Crystal & System & Functional & Remark & ¹⁷O C_Q [MHz] \\
\hline
amorphous InGaZnO4 (cooled at 270 K/ps) & O atom (bonded to 1 In, 1 Ga and 1 Zn; 3.26 Å from the defect) at an O vacancy (charge 0; the missing O was bonded to 2 In and 1 Zn; nearest metals Zn at 1.7 Å, In at 1.9 Å, In at 2.4 Å, Zn at 2.9 Å and Zn at 3.1 Å) & LAK on r²SCAN geometries & such values missed their lab check; a learned potential made the glass & 5.50 \\